Simulation summary

1. NiCo5Cr2 (I4/mmm): PBEsol (remark: doubtful) total magnetic moment per atom 0.08 μ_B/atom
2. CoRu2(11-20) slab (P-6m2), d_slab = 4.0 Å: HSE06 total magnetic moment per atom 1.20 μ_B/atom
3. Ni2PdPt (R-3m): PBEsol total magnetic moment per atom 0.50 μ_B/atom
4. GaNi4Fe3(1 0 0) slab (I4/mmm), d_slab = 7.1 Å: r²SCAN total magnetic moment per atom 1.40 μ_B/atom